Simulation summary

We ran DFT (PBE) on a film, in (110) orientation, of tantalum metal (thickness ≈ 9 Å, Mo substituted for the outermost Ta) and found that its vacuum work function is 4.35 eV.
When the neutral point defect V_S in Pd1 Pt3 S4 (Fmmm, No. 69) (supercell size: 24 atoms, reference: pure elements) is calculated with PET-OMAD-S (machine-learned potential), the formation energy E_f is 3.80 eV.
When a two-dimensional crystal of S3 Se1 W1 Zr1 is calculated with DFT (PBEsol), the density of states N(E) averaged over approximately E_F ± 0.4 eV is 0.501 states/eV per atom.
When the (10-10) surface of hexagonal LiZnSb (P63mc) (15.5 Å film) is calculated with SCAN, the calculated E_g^dir is 0.653 eV.
When a neutral Cu vacancy in theta-Al2Cu (I4/mcm) (24-atom cell) is calculated with DFT (PBEsol), the density of states N(E) averaged over approximately E_F ± 0.4 eV is 0.364 states/eV per atom.
We ran rSCAN on a (001)-oriented surface of cadmium(II) chloride (Pnnm, No. 58) (3.9 Å thin film) (remark: doubtful: it includes the strain energy of another functional's geometry) and found that its surface energy is 0.16 J/m².
We ran MACE-MPA-0 (machine-learned potential) on a (110)-oriented surface of lithium hydride (Fm-3m, No. 225) (11.4 Å thin film) and found that its surface energy is 0.92 J/m².
When the point defect In_Sn (site 2 of 2) in Ge5 Si3 Sn2 (Cm, No. 8) (substituted fraction x = 1/6) is calculated with MACE-MPA-0 (machine-learned potential), the ΔE_sub is 0.14 eV.